| crystal | space group | functional | result |
|---|---|---|---|
| SrSb3 | C2/m | r²SCAN+rVV10 | colour CIELAB (L*) 76; colour CIELAB (a*) -1; colour CIELAB (b*) -2; colour CIELAB (C*) 2 |
| ordered Mg0.75Cd0.25O | Pmmm, orthorhombic | HSE | calculated band gap 3.44 eV |
| Al2 Cu4 Hf1 Sr1 | P-6m2, hexagonal | r²SCAN | net magnetic moment 0.06 μB/atom |
| Bi1 C2 Ni1 Sc4 | P-6m2, hexagonal | r²SCAN | calculated band gap with spin-orbit coupling 0.00 eV |
| As2 Rh3 Y1 | C2/m, monoclinic | r²SCAN | plasma frequency 2.21 eV; rms Fermi velocity 3.39 ×10⁵ m/s; resistivity times mean free path 37.1 ×10⁻¹⁶ Ω m²; lowest plasma frequency 1.13 eV; highest plasma frequency 2.69 eV; resistivity times mean free path along best axis 27.7 ×10⁻¹⁶ Ω m² |
| Ba1 Pt2 Y1 Zn2 | P-3m1, trigonal | r²SCAN | permittivity at 633 nm (ε1) -7.6; permittivity at 633 nm (ε2) 17 |
| Cu1 Ni2 Pd8 | C2/m, monoclinic | r²SCAN | net magnetic moment 0.41 μB/atom |
| Ge2 Ni1 Pr1 | Cmcm, orthorhombic | r²SCAN | elastic constant (C11) 154 GPa; elastic constant (C12) 73.1 GPa; elastic constant (C13) 64.6 GPa; elastic constant (C22) 175 GPa; elastic constant (C23) 84.5 GPa; elastic constant (C33) 171 GPa |